Calculated properties

r2SCAN predicts that orthorhombic NaLaTi₂O₆ (sodium lanthanum titanate) in Pmm2, orthorhombic (pressurized to 10 GPa) (remark: doubtful) has a me* of 0.61 mₑ.